Calculated properties

| Compound | Symmetry | Theory | Result |
|---|---|---|---|
| Zn₄SiGe₃N₈ | P1, No. 1 | HSE06 | calculated electronic band gap 3.74 eV |
| InAu₃ | I4/mmm, No. 139 | r2SCAN | room-temperature resistivity 12.0 micro-ohm cm |
| luzonite-type In3GaAs4 | P-43m | PBEsol | E_form -0.21 eV per atom |
| SrPt3Si2 | P6/mmm | TM | E_form -0.84 eV per atom |